Relaxed structures from a DFT study of As on Ga's site at the Ga core of the Lomer edge dislocation in GaP (F-43m)

They can include metastable forms and reference structures, such as a clean host or a free molecule. Learned potentials proposed many of the starting structures, and made any amorphous part.

The defect in the dipole's cell (AsGa279P280), relaxed in r2SCAN:
560
Lattice="19.1433 -19.3605 -1.9294 19.1434 19.3605 1.9258 0 0 15.4207" pbc="T T T"
Ga 19.162 -17.303 -0.003
P 17.359 -15.869 -0.002
P 21.172 -15.921 -0.002
Ga 19.648 -11.77 -0.002
Ga 23.48 -11.801 -0.003
Ga 15.904 -11.668 -0.002
Ga 12.144 -11.504 -0.002
P 21.583 -10.384 -0.004
P 25.469 -10.433 -0.014
P 10.207 -10.252 -0.001
P 14.075 -10.258 -0.002
P 17.814 -10.334 -0.002
Ga 8.295 -6.412 -0.001
Ga 12.119 -6.412 -0.002
Ga 15.871 -6.308 -0.002
Ga 19.592 -6.221 -0.003
Ga 23.447 -6.204 -0.004
Ga 27.378 -6.127 -0.003
Ga 31.323 -6.127 -0.003
P 10.207 -5.159 -0.003
P 6.46 -5.022 -0.002
P 13.955 -5.022 -0.002
P 17.658 -4.841 -0.003
P 21.467 -4.825 -0.003
P 25.355 -4.77 -0.003
P 33.347 -4.771 -0.003
P 29.351 -4.657 -0.003
Ga 8.996 -1.187 -0.001
Ga 11.419 -1.187 0
Ga 5.311 -0.798 -0.006
Ga 15.103 -0.798 -0.007
Ga 1.464 -0.714 -0.001
Ga 18.951 -0.715 -0.002
Ga 22.834 -0.67 -0.003
Ga 35.868 -0.67 -0.004
Ga 26.783 -0.576 -0.003
Ga 31.919 -0.576 -0.003
P 18.781 -18.648 1.926
Ga 21.361 -14.551 1.925
Ga 17.567 -14.508 1.926
P 23.351 -13.194 1.925
P 19.517 -13.136 1.926
P 15.825 -12.992 1.926
Ga 10.207 -8.961 1.927
Ga 14.067 -8.965 1.926
Ga 17.821 -8.995 1.926
Ga 21.594 -8.996 1.925
Ga 25.477 -9.017 1.925
P 8.273 -7.701 1.927
P 12.141 -7.701 1.926
P 15.945 -7.623 1.926
P 19.687 -7.589 1.925
P 23.524 -7.607 1.925
P 27.417 -7.563 1.925
Ga 10.207 -3.881 1.925
Ga 6.576 -3.715 1.926
Ga 13.838 -3.715 1.926
Ga 17.47 -3.486 1.925
Ga 21.286 -3.451 1.925
Ga 25.224 -3.373 1.925
Ga 33.478 -3.373 1.925
Ga 29.351 -3.225 1.925
P 8.451 -2.428 1.925
P 11.963 -2.428 1.925
P 4.911 -2.134 1.924
P 15.503 -2.134 1.923
P 19.287 -2.065 1.925
P 23.146 -2.033 1.925
P 35.555 -2.033 1.924
P 27.153 -1.928 1.925
P 31.549 -1.928 1.925
Ga 7.814 1.798 1.924
Ga 12.6 1.798 1.923
Ga 3.873 2.01 1.927
Ga 16.542 2.01 1.926
Ga 20.396 2.057 1.925
Ga 24.178 2.118 1.925
Ga 34.523 2.118 1.924
Ga 27.702 2.575 1.924
Ga 31 2.574 1.924
P 10.207 2.852 1.884
P 5.973 3.33 1.93
P 14.441 3.33 1.93
P 18.385 3.439 1.926
P 22.199 3.492 1.925
P 25.76 3.772 1.925
P 32.941 3.772 1.924
P 29.351 4.121 1.925
Ga 8.232 7.443 1.92
Ga 12.182 7.442 1.921
Ga 16.078 7.559 1.925
Ga 19.91 7.59 1.925
Ga 23.654 7.692 1.925
Ga 27.413 7.856 1.925
P 10.207 8.875 1.931
P 14.088 8.927 1.916
P 17.975 8.976 1.925
P 21.743 9.027 1.925
P 25.483 9.102 1.925
Ga 19.966 13.139 1.925
Ga 23.687 13.052 1.925
Ga 16.111 13.155 1.925
P 18.091 14.536 1.925
P 21.899 14.52 1.924
Ga 19.162 -17.303 3.854
P 17.359 -15.868 3.854
P 21.172 -15.921 3.853
Ga 19.648 -11.77 3.854
Ga 23.48 -11.801 3.854
Ga 15.904 -11.668 3.854
Ga 12.144 -11.504 3.854
P 21.583 -10.384 3.855
P 25.469 -10.432 3.864
P 10.207 -10.251 3.855
P 14.075 -10.258 3.854
P 17.814 -10.333 3.854
Ga 8.295 -6.412 3.854
Ga 12.119 -6.412 3.854
Ga 15.871 -6.308 3.854
Ga 19.592 -6.221 3.854
Ga 23.447 -6.205 3.854
Ga 27.378 -6.127 3.853
Ga 31.323 -6.127 3.853
P 10.207 -5.158 3.854
P 6.459 -5.022 3.854
P 13.955 -5.022 3.854
P 17.659 -4.841 3.853
P 21.467 -4.825 3.853
P 25.355 -4.77 3.853
P 33.347 -4.771 3.853
P 29.351 -4.657 3.853
Ga 8.996 -1.193 3.854
Ga 11.418 -1.194 3.855
Ga 5.306 -0.803 3.855
Ga 15.108 -0.803 3.854
Ga 1.462 -0.715 3.855
Ga 18.952 -0.715 3.853
Ga 22.834 -0.671 3.853
Ga 35.867 -0.67 3.852
Ga 26.783 -0.576 3.853
Ga 31.918 -0.576 3.852
P 7.405 0.493 3.854
P 13.008 0.493 3.854
P 3.51 0.664 3.855
P 16.904 0.664 3.853
P 20.776 0.712 3.853
P 24.66 0.785 3.853
P 34.042 0.785 3.852
P 28.231 1.294 3.852
P 30.471 1.294 3.852
As 10.206 4.411 3.853
Ga 6.08 4.729 3.855
Ga 14.333 4.728 3.854
Ga 18.197 4.809 3.854
Ga 21.991 4.852 3.853
Ga 25.666 5.093 3.853
Ga 33.035 5.094 3.852
Ga 29.351 5.368 3.852
P 8.07 6.066 3.855
P 12.344 6.065 3.856
P 16.206 6.166 3.854
P 20.041 6.224 3.854
P 23.732 6.368 3.853
P 27.421 6.574 3.853
P 31.281 6.575 3.852
Ga 10.207 10.325 3.854
Ga 14.081 10.343 3.854
Ga 17.964 10.364 3.854
Ga 21.737 10.366 3.853
Ga 25.491 10.395 3.853
P 23.613 11.738 3.853
P 12.141 11.797 3.854
P 16.034 11.753 3.854
P 19.87 11.772 3.853
Ga 18.272 15.91 3.853
Ga 22.088 15.875 3.852
P 20.271 17.296 3.853
P 18.782 -18.648 5.782
Ga 21.392 -14.553 5.78
Ga 17.58 -14.507 5.781
P 23.401 -13.201 5.779
P 19.539 -13.139 5.781
P 15.834 -12.993 5.781
Ga 10.207 -8.961 5.782
Ga 14.066 -8.965 5.782
Ga 17.82 -8.994 5.782
Ga 21.593 -8.995 5.782
Ga 25.471 -9.01 5.788
P 8.273 -7.701 5.782
P 12.141 -7.701 5.782
P 15.945 -7.623 5.782
P 19.686 -7.588 5.782
P 23.521 -7.602 5.786
P 27.417 -7.563 5.781
Ga 10.207 -3.881 5.783
Ga 6.576 -3.715 5.782
Ga 13.839 -3.715 5.782
Ga 17.47 -3.486 5.782
Ga 21.286 -3.451 5.781
Ga 25.224 -3.373 5.781
Ga 33.478 -3.373 5.781
Ga 29.351 -3.225 5.78
P 8.451 -2.428 5.783
P 11.963 -2.429 5.784
P 4.911 -2.134 5.785
P 15.503 -2.133 5.784
P 19.287 -2.065 5.782
P 23.146 -2.033 5.781
P 35.555 -2.033 5.78
P 27.153 -1.928 5.781
P 31.549 -1.928 5.78
Ga 7.814 1.799 5.784
Ga 12.601 1.799 5.784
Ga 3.873 2.01 5.783
Ga 16.542 2.011 5.781
Ga 20.396 2.057 5.782
Ga 24.178 2.118 5.781
Ga 34.523 2.118 5.78
Ga 27.702 2.575 5.78
Ga 31 2.575 5.78
P 10.207 2.855 5.823
P 5.973 3.331 5.779
P 14.441 3.33 5.779
P 18.385 3.439 5.782
P 22.199 3.492 5.781
P 25.76 3.772 5.78
P 32.941 3.772 5.78
P 29.351 4.122 5.78
Ga 8.232 7.444 5.79
Ga 12.183 7.443 5.79
Ga 16.078 7.559 5.782
Ga 19.91 7.59 5.782
Ga 23.654 7.692 5.781
Ga 27.413 7.856 5.781
P 10.207 8.876 5.778
P 14.089 8.928 5.793
P 17.975 8.976 5.783
P 21.743 9.027 5.781
P 25.483 9.103 5.781
Ga 19.965 13.139 5.781
Ga 23.687 13.053 5.781
Ga 16.111 13.156 5.783
P 18.091 14.536 5.782
P 21.899 14.52 5.781
Ga 19.167 -17.301 7.709
P 17.363 -15.867 7.708
P 21.181 -15.919 7.708
Ga 19.654 -11.771 7.708
Ga 23.492 -11.805 7.707
Ga 15.907 -11.669 7.709
Ga 12.145 -11.505 7.709
P 25.491 -10.457 7.706
P 21.592 -10.388 7.708
P 10.207 -10.253 7.709
P 14.076 -10.259 7.709
P 17.819 -10.335 7.709
Ga 8.295 -6.412 7.71
Ga 12.119 -6.412 7.71
Ga 15.871 -6.308 7.71
Ga 19.592 -6.221 7.71
Ga 23.445 -6.202 7.712
Ga 27.38 -6.128 7.708
Ga 31.322 -6.128 7.708
P 10.207 -5.159 7.711
P 6.46 -5.022 7.71
P 13.955 -5.022 7.71
P 17.658 -4.841 7.71
P 21.466 -4.823 7.711
P 25.355 -4.771 7.709
P 33.346 -4.771 7.709
P 29.351 -4.656 7.709
Ga 8.996 -1.186 7.708
Ga 11.419 -1.187 7.71
Ga 5.311 -0.798 7.715
Ga 15.103 -0.798 7.714
Ga 1.464 -0.714 7.711
Ga 18.95 -0.714 7.709
Ga 22.834 -0.67 7.709
Ga 35.868 -0.67 7.707
Ga 26.783 -0.576 7.708
Ga 31.919 -0.575 7.708
P 7.408 0.503 7.72
P 13.006 0.503 7.72
P 3.512 0.665 7.711
P 16.902 0.666 7.709
P 20.775 0.712 7.709
P 24.659 0.785 7.709
P 34.042 0.786 7.707
P 28.231 1.294 7.708
P 30.471 1.294 7.708
Ga 10.207 4.444 7.69
Ga 6.146 4.714 7.708
Ga 14.268 4.713 7.707
Ga 18.166 4.807 7.708
Ga 21.978 4.853 7.708
Ga 25.66 5.094 7.708
Ga 33.041 5.094 7.707
Ga 29.351 5.368 7.708
P 8.244 5.968 7.698
P 12.17 5.967 7.699
P 16.156 6.159 7.708
P 20.019 6.221 7.709
P 23.724 6.367 7.708
P 27.418 6.573 7.708
P 31.283 6.574 7.707
Ga 10.207 10.323 7.705
Ga 14.086 10.351 7.716
Ga 17.965 10.365 7.711
Ga 21.737 10.366 7.709
Ga 25.491 10.395 7.709
P 23.613 11.738 7.709
P 12.141 11.797 7.71
P 16.037 11.758 7.715
P 19.871 11.772 7.71
Ga 18.272 15.91 7.71
Ga 22.088 15.875 7.709
P 20.27 17.296 7.709
P 18.786 -18.647 9.636
Ga 21.395 -14.552 9.636
Ga 17.582 -14.507 9.636
P 23.404 -13.201 9.636
P 19.541 -13.139 9.636
P 15.835 -12.994 9.636
Ga 10.207 -8.962 9.637
Ga 14.068 -8.966 9.637
Ga 17.823 -8.996 9.636
Ga 21.598 -8.998 9.635
Ga 25.484 -9.027 9.636
P 8.273 -7.703 9.637
P 12.141 -7.703 9.637
P 15.947 -7.624 9.637
P 19.69 -7.591 9.636
P 23.53 -7.612 9.636
P 27.418 -7.566 9.635
Ga 10.207 -3.878 9.637
Ga 6.577 -3.713 9.637
Ga 13.837 -3.713 9.637
Ga 17.468 -3.484 9.638
Ga 21.283 -3.447 9.636
Ga 25.224 -3.372 9.636
Ga 33.478 -3.372 9.635
Ga 29.351 -3.223 9.635
P 8.451 -2.425 9.637
P 11.963 -2.425 9.638
P 4.913 -2.131 9.641
P 15.501 -2.132 9.64
P 19.284 -2.062 9.637
P 23.145 -2.032 9.636
P 35.556 -2.032 9.635
P 27.153 -1.927 9.636
P 31.549 -1.927 9.635
Ga 7.854 1.833 9.637
Ga 12.56 1.833 9.636
Ga 3.882 2.013 9.637
Ga 16.533 2.013 9.636
Ga 20.391 2.059 9.636
Ga 24.176 2.119 9.636
Ga 34.526 2.119 9.634
Ga 27.701 2.575 9.635
Ga 31.001 2.575 9.635
P 10.207 2.984 9.629
P 5.986 3.332 9.637
P 14.428 3.331 9.636
P 18.377 3.441 9.637
P 22.195 3.493 9.636
P 25.758 3.772 9.635
P 32.943 3.772 9.635
P 29.351 4.122 9.635
Ga 8.268 7.412 9.633
Ga 12.146 7.412 9.633
Ga 16.066 7.555 9.636
Ga 19.904 7.589 9.636
Ga 23.651 7.692 9.636
Ga 27.412 7.856 9.635
P 10.207 8.879 9.635
P 14.067 8.904 9.635
P 17.966 8.972 9.637
P 21.739 9.025 9.636
P 25.481 9.101 9.636
Ga 19.965 13.14 9.638
Ga 23.687 13.053 9.636
Ga 16.113 13.157 9.641
P 18.092 14.537 9.639
P 21.899 14.52 9.638
Ga 19.167 -17.301 11.564
P 17.363 -15.867 11.563
P 21.181 -15.919 11.563
Ga 19.655 -11.771 11.564
Ga 23.492 -11.805 11.564
Ga 15.907 -11.669 11.564
Ga 12.145 -11.505 11.564
P 25.491 -10.457 11.565
P 21.592 -10.388 11.563
P 10.207 -10.253 11.564
P 14.076 -10.259 11.564
P 17.819 -10.336 11.564
Ga 8.295 -6.412 11.564
Ga 12.119 -6.412 11.564
Ga 15.87 -6.308 11.564
Ga 19.593 -6.222 11.562
Ga 23.445 -6.203 11.559
Ga 27.38 -6.128 11.563
Ga 31.322 -6.128 11.562
P 10.207 -5.158 11.564
P 6.46 -5.022 11.564
P 13.954 -5.022 11.564
P 17.659 -4.842 11.563
P 21.466 -4.823 11.561
P 25.355 -4.771 11.562
P 33.346 -4.771 11.562
P 29.351 -4.656 11.562
Ga 8.996 -1.186 11.564
Ga 11.418 -1.186 11.565
Ga 5.321 -0.79 11.565
Ga 15.092 -0.79 11.564
Ga 1.468 -0.712 11.566
Ga 18.946 -0.712 11.564
Ga 22.832 -0.669 11.563
Ga 35.869 -0.669 11.562
Ga 26.782 -0.575 11.563
Ga 31.919 -0.575 11.563
P 7.424 0.517 11.565
P 12.99 0.516 11.564
P 3.517 0.667 11.566
P 16.896 0.668 11.564
P 20.772 0.713 11.564
P 24.658 0.786 11.564
P 34.044 0.786 11.562
P 28.231 1.295 11.563
P 30.471 1.295 11.563
Ga 10.207 4.452 11.565
Ga 6.149 4.715 11.565
Ga 14.265 4.715 11.565
Ga 18.163 4.808 11.564
Ga 21.976 4.853 11.564
Ga 25.66 5.094 11.563
Ga 33.042 5.094 11.562
Ga 29.351 5.368 11.563
P 8.245 5.969 11.565
P 12.169 5.969 11.565
P 16.153 6.159 11.564
P 20.017 6.221 11.564
P 23.722 6.367 11.563
P 27.418 6.573 11.563
P 31.283 6.573 11.562
Ga 10.207 10.322 11.565
Ga 14.074 10.333 11.565
Ga 17.96 10.361 11.564
Ga 21.735 10.365 11.563
Ga 25.49 10.394 11.563
P 16.028 11.747 11.565
P 23.611 11.737 11.563
P 12.14 11.794 11.565
P 19.867 11.769 11.564
Ga 18.274 15.913 11.564
Ga 22.089 15.876 11.565
P 20.273 17.298 11.565
P 18.782 -18.648 13.49
Ga 21.392 -14.553 13.492
Ga 17.58 -14.507 13.491
P 23.402 -13.201 13.492
P 19.539 -13.139 13.491
P 15.834 -12.993 13.492
Ga 10.207 -8.962 13.491
Ga 14.067 -8.966 13.491
Ga 17.82 -8.995 13.491
Ga 21.594 -8.995 13.489
Ga 25.472 -9.01 13.484
P 8.273 -7.702 13.492
P 12.141 -7.702 13.491
P 15.945 -7.623 13.491
P 19.687 -7.589 13.49
P 23.521 -7.602 13.485
P 27.417 -7.563 13.49
Ga 10.207 -3.878 13.491
Ga 6.577 -3.714 13.492
Ga 13.838 -3.714 13.492
Ga 17.469 -3.485 13.489
Ga 21.285 -3.451 13.49
Ga 25.224 -3.373 13.49
Ga 33.478 -3.373 13.489
Ga 29.351 -3.225 13.49
P 8.451 -2.425 13.491
P 11.963 -2.426 13.492
P 4.913 -2.132 13.489
P 15.502 -2.132 13.487
P 19.286 -2.064 13.49
P 23.146 -2.033 13.49
P 35.555 -2.033 13.489
P 27.153 -1.928 13.49
P 31.549 -1.928 13.49
Ga 7.854 1.833 13.492
Ga 12.561 1.833 13.492
Ga 3.882 2.013 13.493
Ga 16.533 2.013 13.492
Ga 20.391 2.059 13.491
Ga 24.176 2.119 13.491
Ga 34.526 2.119 13.49
Ga 27.701 2.575 13.49
Ga 31.001 2.575 13.49
P 10.207 2.984 13.499
P 5.986 3.332 13.493
P 14.428 3.331 13.493
P 18.377 3.441 13.492
P 22.195 3.493 13.491
P 25.758 3.772 13.491
P 32.943 3.772 13.49
P 29.351 4.122 13.49
Ga 8.268 7.412 13.497
Ga 12.146 7.411 13.497
Ga 16.066 7.555 13.493
Ga 19.904 7.589 13.492
Ga 23.651 7.691 13.491
Ga 27.412 7.855 13.49
P 10.207 8.879 13.495
P 14.067 8.903 13.494
P 17.966 8.972 13.492
P 21.739 9.025 13.491
P 25.481 9.101 13.491
Ga 19.965 13.139 13.49
Ga 23.687 13.053 13.49
Ga 16.112 13.157 13.488
P 18.091 14.537 13.489
P 21.899 14.518 13.491
P 7.408 0.503 15.409
P 13.006 0.502 15.409
P 3.511 0.665 15.42
P 16.902 0.665 15.418
P 20.775 0.712 15.418
P 24.659 0.785 15.418
P 34.042 0.785 15.417
P 28.231 1.294 15.417
P 30.471 1.294 15.417
Ga 10.207 4.442 15.44
Ga 6.146 4.714 15.422
Ga 14.268 4.713 15.422
Ga 18.166 4.807 15.42
Ga 21.978 4.853 15.419
Ga 25.66 5.094 15.418
Ga 33.041 5.094 15.418
Ga 29.351 5.368 15.418
P 8.244 5.967 15.432
P 12.17 5.967 15.432
P 16.156 6.159 15.421
P 20.019 6.221 15.419
P 23.724 6.367 15.418
P 27.418 6.573 15.418
P 31.283 6.574 15.418
Ga 10.207 10.323 15.425
Ga 14.086 10.35 15.413
Ga 17.964 10.364 15.418
Ga 21.737 10.366 15.418
Ga 25.491 10.395 15.418
P 23.613 11.738 15.418
P 12.141 11.797 15.419
P 16.037 11.757 15.414
P 19.871 11.771 15.418
Ga 18.272 15.91 15.418
Ga 22.089 15.875 15.417
P 20.272 17.297 15.418
